First-principles data

Crystal; Symmetry; System; Theory; Nearest-neighbour Y–As distance, charge state 0 [Å]; off-centre displacement of the Y atom at charge 0 [Å]
ordered In0.75Al0.25As; P-43m, No. 215; Y at the Al position (Y_Al), ordered phase of the alloy; DD-RSH-CAM; 2.75; 0.03